Simulation summary

Crystal & Symmetry & Case & Functional & Remark & Result \\
\hline
wurtzite Al$_{0.67}$Sc$_{0.33}$N doped with Ge (6.25% of cation sites), charge-compensated by cation vacancies (2.08% of cation sites) & - & stress-free, one quasi-random Al28Sc16Ge3N48 cell, lowest unconstrained path found for polarization reversal in 48 formula units & r²SCAN+rVV10 & - & volume per cation site (at the transition state) 23.21 Å³; c/a ratio (at the transition state) 1.491; calculated band gap (at the transition state) 2.87 eV \\
sinoite (Si$_{2}$N$_{2}$O) & - & Al replacing Si (Al$_{Si}$), charge 0, spin 1/2, about C1 symmetry & DD-PBE0 on HSE06 geometries & - & net spin on all the Al atoms 0.00 electrons; net spin on all the N atoms 0.94 electrons; net spin on all the O atoms 0.06 electrons; net spin on all the Si atoms 0.00 electrons \\
Al$_{3}$Pt$_{2}$ & P$\bar{3}$m1, #164 & Al vacancy (V$_{Al}$), site of multiplicity 2 and symmetry 3m. & r2SCAN & - & relaxation volume (135-site supercell) -2.9 Å³ \\
OH adsorbed on amorphous SiO2 with 4.1 Si-CH3 per nm² & - & coverage 0.69 per nm², intact & r²SCAN+rVV10 & one small patch, and a learned potential made the glass; at best metastable, as a reacted form is lower in r2SCAN+rVV10; a bond of the surface opens & shortest bond from adsorbate O to surface Si 1.63 Å; largest change in O-H bond length on adsorption -0.012 Å \\
aqueous Ge–Ge hydrolysis of the germanium model cluster GeH(OH)$_{2}$–GeH$_{3}$ & - & 3 further explicit waters, in pure water, direct path with no adduct & LC-ωPBE-D3(BJ)/SMD//B3LYP-D4 & this method missed its lab check; the change with temperature is unreliable; ωB97M-V's barriers for Ge and SiGe are far above those from measured etch rates & log10 of the Eyring rate per bond in s⁻¹ (80 °C, in pure water) -12.2; log10 of the Eyring rate per bond in s⁻¹ (160 °C, in pure water) -9.3 \\
the aqueous cleavage of the Si-O bond of Si(OSi(OH)3)F2-OSi(OH)3 (a cluster model of SiO2) by F⁻ & - & 3 further explicit waters, etchant at 1 mol/L, associative path & ωB97M-V/SMD//B3LYP-D4 & this method missed its lab check & Gibbs energy of the third intermediate relative to the separated reactants (adduct, 25 °C) 28.6 kJ/mol; Gibbs energy of the fourth intermediate relative to the separated reactants (adduct, 25 °C) 20.8 kJ/mol; Gibbs energy of the fifth intermediate relative to the separated reactants (adduct, 25 °C) 19.5 kJ/mol; Gibbs energy of the product complex relative to the separated reactants (25 °C) -10.6 kJ/mol \\
perovskite-type SrTiO$_{3}$ co-doped on the O sublattice with 1 N and 1 F per 8 formula units & - & lowest arrangement found, stress-free, space group P1, pseudocubic axes a ≤ b ≤ c & PBEsol on r²SCAN+rVV10 geometries & this method missed its lab check; its symmetry isn't settled & optical permittivity along a 6.17; optical permittivity along b 6.17; optical permittivity along c 5.98 \\
rocksalt MgO with 1 Mg replaced by Be in a supercell of 16 formula units & - & (001) film clamped to the lattice of VN, space group Cm & r²SCAN+rVV10 & not checked against measurements & strain energy relative to the stress-free cell 14.4 meV per formula unit; mean in-plane stress (positive if tensile) -6.9 GPa; imposed biaxial strain (positive if tensile) -1.91 % \\
the gas-phase abstraction TaF5 + CH3 → TaF4 + CH3F & - & - & r²SCAN-D4//ωB97X-D3(BJ) & the same calculation in ωB97M-V missed its lab check on activation energies; the saddle lies below the separated products; strong spin-orbit coupling is left out & activation enthalpy at 298 K (from separated reactants, doublet path) 127.8 kJ/mol \\
gaseous TiF3(OH) & - & name: trifluoro(hydroxo)titanium & ωB97M-V without VV10//ωB97X-D3(BJ) & - & dipole moment 2.42 D \\
CH$_{3}$ adsorbed on the Mo(321) surface precovered with 5.4 × 10^14 C atoms/cm² & - & 1.11 nm² cell & optB88-vdW//rev-vdW-DF2 & the same calculation in rev-vdW-DF2 missed its lab check on clean surfaces; the surface itself rearranges; the layer rearranges into a lower form than its reference & adsorption energy (negative if bound) -3.02 eV; change in adsorption energy from the clean surface (positive if weaker) -0.27 eV \\
(2×1)-reconstructed Si$_{0.5}$Ge$_{0.5}$(100) surface with each dimer atom terminated by one hydrogen atom & - & etch step (*Ge)2Si(OH)2 + H2O(g) → (*Ge)Si(OH)3 + *GeH (H2O breaking the Si-Ge back bond; once the site has reacted with 1 H2O), at the Si that starts bonded to O at 1.64, O at 1.65, Ge at 2.38 and Ge at 2.39 Å, whose 2.38 Å bond breaks, 1.22 nm² cell & RPBE//r²SCAN+rVV10 & not checked against measurements; one random arrangement of the alloy & adsorption energy before reaction (negative if bound) -0.21 eV; reaction energy (from the separated reactants to the product) -0.23 eV \\
gas-phase reaction AlF2I → AlF2 + I & - & - & a collision-limit estimate on ωB97M-V//PBE0-D3(BJ) with Lindemann falloff & not checked against measurements & log10 of an upper bound on the rate constant in s⁻¹ (300 °C, in 100 Pa of N2) -17.2 \\
cyclo[CH2CH2CHCHCH2CHCHCH] adsorbed on Si-terminated PtSi(011) (axes b < a < c) & - & - & rev-vdW-DF2 & the surface itself rearranges & net Bader charge on the adsorbate -1.69 e; work function change on adsorption (one adsorbate per 1.58 nm²) -0.65 eV; highest harmonic wavenumber of the adsorbate 3019 cm-1 \\
α-Si$_{3}$N$_{4}$ & - & Ag replacing Si (Ag$_{Si}$), on the 6c site with 4 N neighbours at a mean 1.74 Å & DD-RSH-CAM & less sure for a partly filled d or f shell & transition level above valence band (-2/-3) 4.05 eV; transition level below conduction band (-2/-3) 3.20 eV \\
β-Ga$_{2}$O$_{3}$ & C2/m, #12 & Li replacing Ga (Li$_{Ga}$), on the Ga site with 6 O neighbours at a mean 2.00 Å, net spin 1 μB at charge -1 and 0 μB at charge -2, in a metastable form at charge -1 & HSE06 & the host also self-traps holes; such energies were too low in their lab check & vertical emission energy if radiative (hole capture at charge -2) 0.54 eV; vertical photoionization energy (hole release from charge -1) 2.61 eV \\
the gas-phase dissociative ionization e⁻ + GeClBr → GeBr⁺ + Cl + 2 e⁻ & - & - & ωB97M-V//ωB97X-D3(BJ) & not checked against measurements & thermochemical threshold energy at 0 K 11.28 eV \\
SiF$_{4}$/C54-TiSi$_{2}$(001) adsorption system with a bare substrate & - & coverage 0.64 per nm², intact & rev-vdW-DF2 & not checked against measurements; the thin slab distorts; the surface is metastable, as it has a lower form; a bond of the surface opens & adsorption energy (negative if bound) -1.26 eV \\
pair of neutral Mn and Zn atoms in vacuum & - & lowest electronic state found, positive if the Zn end is positive & scalar-relativistic r²SCAN & - & dipole moment (0.6 Å apart) -0.27 D; dipole moment (0.7 Å apart) -0.39 D; dipole moment (0.8 Å apart) -0.70 D; dipole moment (0.9 Å apart) -0.72 D; dipole moment (1 Å apart) -4.51 D; dipole moment (1.1 Å apart) -4.01 D \\
an O vacancy in amorphous In-Ga-Zn oxide (In:Ga:Zn = 1:1:2) & - & 162-atom sample no. 6, Fermi level at the conduction band minimum, against ½O2 & HISS & a learned potential made the glass; not checked against measurements & formation energy at the most stable site (charge +2) 3.77 eV; formation energy at the most stable site (charge 0) 3.01 eV \\
hydroxylated m-ZrO$_{2}$($\bar{1}$11) with 4.5 bridging OH/nm² & - & reaction EtOH → OEt* + H* (by O-H scission; EtOH = ethanol), 1.33 nm² cell & ωB97M-V//r²SCAN+rVV10 & r2SCAN+rVV10 missed its lab check on barriers; a lower path may exist; includes a rearrangement of the surface & activation barrier (from the adsorbed state) 0.58 eV \\
silicon vacancy close to the Si(110)/SiO$_{2}$ interface & - & 4.7 Å into the Si from interface 1, at a site bonded to 4 Si & TASK & one site in one model; a nearby site is lower; a lower state of another sort isn't counted; the same calculation in HSE06 missed its lab check & effective correlation energy U (charge +1) 0.19 eV; effective correlation energy U (charge 0) 0.88 eV \\
non-crystalline In–Ga–Zn oxide with [In]:[Ga]:[Zn] = 4:1:1 & - & H atom (of a hydroxyl; nearest O at 0.992 and 1.80 Å; its O has Zn at 2.02 Å (which has 4 O), In at 2.25 Å (5 O), In at 2.40 Å (5 O)) at interstitial H (charge +1; as a hydroxyl; nearest metals Zn at 2.5 Å, In at 2.6 Å, Ga at 2.6 Å, In at 2.7 Å and In at 3.0 Å) & HSE06 on r²SCAN geometries & such values missed their lab check, which had only other elements; a learned potential made the glass & quadrupole coupling C_Q of ²H 0.217 MHz; field-gradient asymmetry η 0.03 \\
rutile (TiO$_{2}$) & - & Cu replacing Ti (Cu$_{Ti}$), charge +2, spin 5/2, about C1 symmetry, nucleus: O with 3 Ti at 1.91 to 2.03 Å, 3.51 Å from the atom with the most spin, mean of 2 alike & PBEsol on HSE06 geometries & a lower, rearranged state exists; not a gapped ground state in this method & isotropic ¹⁷O hyperfine coupling a -0.60 MHz; axial ¹⁷O hyperfine coupling b (A∥ = a + 2b) -1.35 MHz; net spin on the atom (in its Voronoi cell) 0.051 electrons \\
non-crystalline In–Ga–Zn oxide with [In]:[Ga]:[Zn] = 2:1:1 & - & O atom (bonded to 2 In, 1 Ga and 1 Zn at 1.93 to 2.16 Å), defect-free, quenched sample 5 & r²SCAN with semicore states & such values missed their lab check; a learned potential made the glass & quadrupole coupling C_Q of ¹⁷O 1.62 MHz \\
antipolar orthorhombic (Pbca) ZrO2 with Al on 6.25% of the cation sites and compensating vacancies on 1.56% of the O sites & - & clamped to the polar phase's (111) plane at -1% biaxial strain, in its own lowest orientation, one quasi-random Zr30Al2O63 cell & r²SCAN+rVV10 & - & effective coordination number of Al 4.8; mean bond length of Al 1.900 Å; effective coordination number of Zr 6.7; mean bond length of Zr 2.142 Å; effective coordination number of O 3.3; mean bond length of O 2.121 Å \\
wurtzite AlN & - & N-Ge pair (N$_{i}$–Ge$_{Al}$), in its lowest form at each charge & r2SCAN & not checked against measurements & relaxation volume (charge +1, Fermi level at the valence band top) 12.1 Å³; relaxation volume (charge +1, Fermi level at the conduction band bottom) 18.8 Å³; slope of the formation energy with tensile biaxial strain in the (001) plane (charge +1, Fermi level at the valence band top) -223 meV/%; slope of the formation energy with tensile strain under uniaxial stress along [100] (charge +1, Fermi level at the valence band top, minimum over orientations) -112 meV/%; slope of the formation energy with tensile strain under uniaxial stress along [100] (charge +1, Fermi level at the valence band top, maximum over orientations) -15 meV/% \\
beta-SiC & - & Cu replacing C (Cu$_{C}$), charge +3, Cu relaxed off the site, like an interstitial beside a vacancy & PBEsol & from a small supercell, whose images affect the defect strongly & distance from Cu to C (the 3 nearest C among the neighbors of Cu and of its starting site) 2.12 Å; stretching force constant between Cu and C (the 3 nearest C among the neighbors of Cu and of its starting site) 4.0 eV/Å²; distance from Cu to Si (the 3 nearest Si among the neighbors of Cu and of its starting site) 2.20 Å; stretching force constant between Cu and Si (the 3 nearest Si among the neighbors of Cu and of its starting site) 8.5 eV/Å²; distance from Cu to Si (the 4th nearest Si among the neighbors of Cu and of its starting site) 3.44 Å; stretching force constant between Cu and Si (the 4th nearest Si among the neighbors of Cu and of its starting site) -0.5 eV/Å² \\
InGaZnO$_{4}$ quenched into the amorphous state at 3 K ps⁻¹ & - & O atom (bonded to 1 Ga and 2 Zn; 3.08 Å from the defect) at an O vacancy holding one H (charge -1; as H on metal; the missing O was bonded to 3 In; nearest metals In at 1.9 Å, In at 1.9 Å, In at 2.0 Å, Zn at 2.9 Å and Ga at 3.5 Å) & r2SCAN & such values missed their lab check; a learned potential made the glass; metals trap two of the electrons, and in HSE06 such forms are almost never as stable as charge +1; includes a lasting rearrangement of the glass & quadrupole coupling C_Q of ¹⁷O 5.04 MHz; field-gradient asymmetry η 0.26 \\
buckled-dimer p(2×2) phase of the clean (100) face of silicon & - & reaction SiH3Cl → SiH3* + Cl*, 1.18 nm² cell, gas at 10 Pa & transition-state theory on HSE06-D3(BJ)//r²SCAN+rVV10 & r2SCAN+rVV10 missed its lab check on sticking probabilities; a lower path may exist; with estimated vibrations & log10 of the net rate per site in s⁻¹, ignoring competing reactions (150 °C) 4.4; log10 of the net rate per site in s⁻¹, ignoring competing reactions (250 °C) 4.1; log10 of the net rate per site in s⁻¹, ignoring competing reactions (350 °C) 3.7; log10 of the net rate per site in s⁻¹, ignoring competing reactions (450 °C) 3.3 \\
oxygen vacancy (V_O) close to the interface between amorphous HfO$_{2}$ and amorphous InGaZn$_{4}$O$_{7}$ & - & 4.0 Å into the amorphous InGaZn4O7 from interface 1, at a site bonded to 1 In + 3 Zn & TASK & one site in one model; a metastable level in HSE06; not converged with the cell's size; the same calculation in HSE06 missed its lab check & transition level above valence band of amorphous InGaZn4O7 (+1/0) 1.07 eV \\
hydroxylated m-HfO$_{2}$($\bar{1}$11) with terminal and bridging OH coverages of 2.3 and 2.3 nm⁻² & - & C atom (in C5H9O2; bonded to 4 C) of reacted tBuCOOH (split into C5H9O2 (on Hf) and H (on O)), coverage 0.76 per nm² & PBEsol ΔSCF on r²SCAN+rVV10 geometries & not checked against measurements; other products may be lower & core-level C 1s binding-energy shift (relative to C bonded to 4 C in gaseous tBuCOOH) -0.75 eV \\